Simulation summary

[r2SCAN+rVV10] bare Ru(0001), surface Ru atom (bonded to H and 9 Ru, and to Si of the adsorbate; 0.1 Å above the adsorbate-free surface's top heavy atom; one of 3 alike) beside reacted SiH3Cl (split into ClSi (on Ru) and 3 × H (on Ru)), coverage 0.99 per nm² (remark: other products may be lower): Ru-H bond distance = 1.79 angstrom, minimum Ru–Ru bond length = 2.62 angstrom, maximum Ru–Ru bond length = 2.83 angstrom, Ru–Si bond length to the adsorbate = 2.34 angstrom
[r2SCAN+rVV10] bare RuAl(110), surface Ru atom (bonded to H, 6 Al and 4 Ru, and to Si of the adsorbate; 0.1 Å above the adsorbate-free surface's top heavy atom; one of 2 alike) beside reacted SiH3(NiPr2) (split into C6H15NSi (on Al and Ru) and 2 × H (on Ru)), coverage 1.00 per nm² (remark: other products may be lower): Ru-H bond distance = 1.77 angstrom, shortest Ru–Al bond length = 2.58 angstrom, distance from Ru to its farthest bonded Al neighbor = 2.67 angstrom, minimum Ru–Ru bond length = 2.88 angstrom, maximum Ru–Ru bond length = 3.04 angstrom, Ru–Si bond length to the adsorbate = 2.36 angstrom